Computed values

Calculations on tetragonal P42/nmc Hf0.5Zr0.5O2 with Al and P substituting 6.25% and 6.25% of the cations, respectively (zero stress, one Hf14Zr14Al2P2O64 special quasirandom structure (SQS)) with r2SCAN+rVV10 (remark: the tetragonal cell is distorted, and is tetragonal only on average) yield an effective coordination number around P of 4.0, an average first-shell bond length of P of 1.560 angstrom, an effective coordination number around O of 2.9 and an average first-shell bond length of O of 2.035 angstrom.